- Zr$_{6}$CN (space group P$\bar{3}$1c, trigonal), neutral native nitrogen interstitial, 32 atoms per supercell: r2SCAN density of states within about 0.4 eV of the Fermi level 0.800 states/eV per atom